DFT results

[rev-vdW-DF2] InScSe3 (P63/mmc), (11-20) surface, 8.6 Å film: electron affinity χ = 4.40 eV
[GGA-PBE] (11-20)-oriented ordered Ta0.5Nb0.5N surface (P-6m2, no. 187), 6.0 Å film: workfunction = 3.90 eV
[GGA-PBE] (0001)-oriented beta-Si3N4 surface (P6_3/m, no. 176), 4.4 Å film (remark: doubtful: it includes the strain energy of another functional's geometry): surface energy per unit area = 2.83 J m-2 [experimental value: Si3N4 (phase not stated): mean surface energy 1.8 J/m² (clean powder)]
[PET-OMAD-S (machine-learned potential)] Al6PAs5 (Pm, no. 6), Zn_Al defect (site 5 of 6), 1 in 12: substitution energy E_sub = 1.04 eV
[vdW-DF-cx] As2S3, sheet: E_vac − E_VBM = 5.54 eV
[HSE06@PBE] (100)-oriented matlockite-type SrFBr surface, 4.2 Å film: calculated Eg^dir = 5.928 eV
[GGA-PBEsol] HfTaSi2 (R-3m, no. 166), neutral Va_Hf defect, 28-atom cell: DOS within ~0.4 eV of EF = 0.545 states/eV per atom
[GGA-PBEsol] ScAlInGaO6 (R3, no. 146): compression modulus = 199 GPa
[GGA-PBEsol] MnFe2Ni3 (Pmmm): unit cell dimension a = 2.450 Å, length of lattice vector b = 3.547 Å, lattice constant c = 7.373 Å, calculated density = 8.880 g/cm^3, avg. NN distance rNN = 2.449 Å, shortest interatomic distance = 2.447 Å
[GGA-PBE] cubic Laves phase YRh2 (remark: doubtful: the average over energy may be far from the value at the Fermi level itself, and can even change the other way): DOS within ~0.4 eV of EF = 0.695 states/eV per atom
[GGA-PBEsol] ordered In0.25Ga0.25Al0.5As0.5Sb0.5 (Fmm2, no. 42): compression modulus = 58 GPa
[MACE-MPA-0 (machine-learned potential)] FeNiB2 (P2_1/m, no. 11): atomic volume = 7.9 Å^3/atom